When SrOCl (space group C2/m, #12) is calculated with HSE06+BSE, the Eb^exc of the direct-exciton ground state is 2.982 eV.
Experiment gives unstrained GaSe (γ, R3m) a highest zone-centre phonon of 307.4 cm⁻¹ (single crystal, 298 K, A1 mode, Raman scattering). When 3R-GaSe (uniaxial strain ε = +1% along [1-100]) is calculated with HSE06+D3 (remark: without LO-TO splitting), the maximum zone-center phonon frequency (no LO-TO splitting) is 310 cm⁻¹.
When Ga4B2As5Sb (space group P3m1, #156) is calculated with DFT (PBEsol), the Hill shear modulus is 51.12 GPa, the Young's modulus (Voigt–Reuss–Hill average) is 126.5 GPa, the c11 is 150.0 GPa, the c12 is 49.67 GPa, the c13 is 32.30 GPa and the c33 is 196.8 GPa.
We ran DFT (PBEsol) on CdAl4As4S (space group R3m, #160) (+1% isotropic strain within the (10-10) plane) (remark: without LO-TO splitting) and found that its maximum zone-center phonon frequency (no LO-TO splitting) is 438 cm⁻¹.
When La2AgAuO6 (space group Pm, #6) is calculated with r2SCAN meta-GGA, the average distance d_avg from Au to the 4 nearest atoms is 1.992 Å and the average distance d_avg from Ag to the 4 nearest atoms is 2.001 Å.
When LaFe2Ge2 (space group I4/mmm, #139) is calculated with optB86b-vdW, the D(E) averaged from about 0.2 eV below to about 0.2 eV above EF is 0.782 states/eV per atom.
When ZrVNiSi3 (space group Amm2, #38) is calculated with HSE06 hybrid DFT, the lowest optical-branch frequency at the BZ center (negative for an imaginary mode) is 116.4 cm⁻¹.
In the lab, unstrained CaO (Fm-3m) shows a density of 3.32 g/cm³ (293 K, approximate). We ran r2SCAN meta-GGA on lime (CaO) (uniaxial strain ε = +3% along [110]) and found that its ρ_calc is 3.293 g/cm^3, its average nearest-neighbour interatomic distance is 2.390 Å, its shortest Ca–X distance (X in the first shell) is 2.390 Å, its longest Ca–neighbour distance in the first coordination sphere is 2.433 Å and its mean strain normal to the load axis is -0.639 %.
We ran DFT (PBEsol) on ScO2 (space group P-1, #2) (uniaxially strained by +3% along [001], zero transverse strain) and found that its D(E) averaged from about 0.2 eV below to about 0.2 eV above EF is 0.315 states/eV per atom, its strain energy is 6.200 meV per atom and its uniaxial stress σ (positive in tension) is 5.838 GPa.
When V3Zn6Al2Ga (space group C2/m) (-2.25% biaxial strain in the (001) plane, other dimensions held) is calculated with r2SCAN meta-GGA, the lowest optical-branch frequency at the BZ center (negative for an imaginary mode) is 128.0 cm⁻¹.
We ran optB88-vdW on Ca2YZn3 (space group P4/mmm, #123) and found that its formation enthalpy is -0.4 eV atom⁻¹.
When Mn2RhB2 (space group Cmmm, #65) (+1.5% shear, axes [010] and [001]) is calculated with r2SCAN meta-GGA, the net magnetic moment μ is 1.3 μB per atom.